* MnIr3Al2 [P-3m1]: mBEEF energy of formation -0.86 eV per atom
* TaCo3Si5 [I-4m2]: PET-OMat-S (machine-learned potential) energy of formation -0.44 eV per atom